First-principles data

A surface Cu atom (bonded to H and 8 Cu, and to Si of the adsorbate; 0.1 Å above the adsorbate-free surface's top heavy atom) beside reacted SiHCl3 (split into Cl2HSi (on Cu) and Cl (on Cu)) on clean Cu(100) surface (coverage 0.99 per nm²) was studied in r2SCAN ΔSCF on r2SCAN+rVV10 geometries (remark: its lab check passed, but had no case like this; other products may be lower), where its Cu 2p3/2 core-level binding energy relative to E$_F$ (calibrated against one experimental peak) equals 933.05 eV, its binding energy offset of the copper 2p3/2 photoemission peak from the substrate's own peak equals 0.24 eV, its initial-state contribution to the Cu 2p3/2 core-level shift relative to the substrate peak equals 0.18 eV and its final-state contribution to the Cu 2p3/2 core-level shift relative to the substrate peak equals 0.06 eV.